Calculated properties

rev-vdW-DF2 predicts that the band of the skeletal bend at C bonded to O and W (mixed with the skeletal bend at W bonded to five C and four Ru; the higher in wavenumber of 2 such; 5 modes per cell) at the reacting site before the step W(CO)5* → W(CO)4* + CO* (earlier: W(CO)6 dissociates at its bond to CO) on adsorbate-free Ru(0001) (supercell cross-section 1.0 nm²) (remark: not checked against measurements) has an IR intensity per cell with the field normal to the surface of 22 km/mol.

rev-vdW-DF2 predicts that the band of the antisymmetric deformation of SiH3 bonded to Si (mixed with the antisymmetric deformation of SiH3 bonded to Ge; 2 modes per cell) at the reacting site after the step Si2H6(g) → SiH3* + SiH3* (at two bonded surface atoms (bare Si and bare Ge)) on Si(110) covered with hydrogen except at the reacting site (supercell cross-section 1.3 nm²) (remark: not checked against measurements; the product may have lower forms) has an IR intensity per cell with the field normal to the surface of 0.5 km/mol.

r2SCAN+rVV10 predicts that the band of the O-H stretch of weakly hydrogen-bonded OH bonded to Al (one mode per cell) at the reacting site after the step O-H* + HfCl4 → O-HfCl3* + HCl on amorphous Al2O3 surface carrying 7.2 × 10¹⁴ OH/cm² (supercell cross-section 1.1 nm²) (remark: not checked against measurements; one small patch, and a learned potential made the glass; other bonds also changed, which the equation doesn't show; the product may have lower forms) has an IR intensity per cell with the field normal to the surface of 0.1 km/mol.

rev-vdW-DF2 predicts that the band of the scissor of NH2 bonded to two Mo (one mode per cell) at the reacting site before the step NH2* → NH* + H* (earlier: NH2 is adsorbed alone) on adsorbate-free Mo(110) (supercell cross-section 1.1 nm²) (remark: not checked against measurements) has an IR intensity per cell with the field normal to the surface of 31 km/mol.

DFT-PBEsol gives the band of the O-H stretch of OH bonded to Hf and Si (one mode per cell) at the reacting site after the step Hf-O-H* + GaMe3 → Hf-O-GaMe2* + CH4 (earlier: HfCl4 binds at O-H and loses Cl as HCl, then H2O replaces the grafted group's Cl with OH, releasing HCl (three times)) on α-cristobalite SiO2(101) surface with 4.9 single silanol groups per nm² (supercell cross-section 1.6 nm²) (remark: not checked against measurements; the product may have lower forms) an IR intensity per cell with the field normal to the surface of 40 km/mol.

DFT-PBEsol predicts that the band of the in-plane vibration of H bonded to three Rh (the higher in wavenumber of 2 such; one mode per cell) at the reacting site before the step Et* + H* → C2H6 (earlier: C2H6 dissociates at a bond to H) on adsorbate-free Rh(111) (supercell cross-section 1.0 nm²) (remark: not checked against measurements) has an IR intensity per cell with the field normal to the surface of 0.0 km/mol.

rev-vdW-DF2 gives the band of the O-H stretch of OH bonded to Hf and Mo (one mode per cell) at the reacting site after the step O-H* + MoO2Cl2 → O-MoO2Cl* + HCl on amorphous HfO2 with 6.7 OH per nm² (1.2 nm² cell) (remark: not checked against measurements; one small patch, and a learned potential made the glass; the product may have lower forms) an IR intensity per cell with the field normal to the surface of 5.0 km/mol.

DFT-PBEsol gives the band of the Ru-C stretch of CH bonded to two C and Ru (one mode per cell) at the reacting site after the step RuCp2 → C10H9Ru* + H* (RuCp2 dissociates at a C-H bond of a ring) on iridium(111) carrying a quarter monolayer of oxygen in fcc hollows, (2×2) (supercell cross-section 1.0 nm²) (remark: not checked against measurements; the product may have lower forms) an IR intensity per cell with the field normal to the surface of 14 km/mol.

DFT-PBEsol gives the band of the bend of NH bonded to two Si (the lower in wavenumber of 2 such; one mode per cell) at the reacting site before the step N-HfCl(NH2)2* + NH3 → N-Hf(NH2)3* + HCl (earlier: HfCl4 binds at N-H and loses Cl as HCl, then NH3 replaces the grafted group's Cl with NH2, releasing HCl (twice)) on β-Si3N4(0001) surface terminated with 6.0 NH2 and 6.0 NH per nm² (supercell cross-section 1.5 nm²) (remark: not checked against measurements; less sure, as it couples to atoms that were held; rough, from few k-points) an integrated IR absorption intensity per cell, summed over both in-plane polarisations of 210 km/mol.

DFT-PBEsol gives the band of the wag of CH2 bonded to C and O (mixed with the umbrella of CH3 bonded to C; 3 modes per cell) at the reacting site after the step O-H* + Si(OEt)4 → O-Si(OEt)3* + EtOH on amorphous InGaZnO4 surface carrying 6.9 × 10¹⁴ OH/cm² (supercell cross-section 1.2 nm²) (remark: not checked against measurements; one small patch, and a learned potential made the glass; the product may have lower forms; rough, from few k-points) an integrated IR absorption intensity per cell, summed over both in-plane polarisations of 44 km/mol.